DFT results

silver beryllium gallium telluride AgBe2GaTe4 (I-42m); phonons at Γ and the response to a field (r2SCAN+rVV10); zero-frequency dielectric constant ε(0) given to AMSET 10.2; effective energy of the polar optical phonons 34 meV